DFT-r2SCAN gives triclinic ordered ZnSi0.25Ge0.75O3 in P-1, triclinic a harmonic mean of the directional hole effective masses of 2.749 mₑ and a mixing enthalpy with respect to Pnma ZnGeO3 and Pnma ZnSiO3 of 5.358 meV atom⁻¹.